Crystal  Symmetry  Method  Remark  Result
monoclinic Mn₄NiO₈  No. 12  HSE  -  calculated energy gap for one spin direction 3.49 eV
monoclinic TiFe₄Bi₄SrO₁₅  No. 8  r2SCAN+U  -  effective mass of holes at 4° to the bc-plane normal 0.88 m0; hole effective mass mh* at 4° from [001] 3.9 m0; mh* along b 11 m0
tetragonal BiIn₉Mg₂  No. 123  r²SCAN  -  Bi quadrupolar coupling constant CQ (absolute value) 179 MHz; highest-frequency Bi NQR line 29.9 MHz
rhombohedral Co₃Fe₅  No. 166  r²SCAN  metallic, and in good metals electrons carry most of the heat  ratio of bulk modulus to shear modulus 1.70; longitudinal elastic wave velocity (vl) 6.65 km s⁻¹; shear sound velocity 3.82 km s⁻¹; Debye velocity 4.24 km s⁻¹; Debye temperature 561 K; minimal lattice thermal conductivity (k_min) 1.6 W/m·K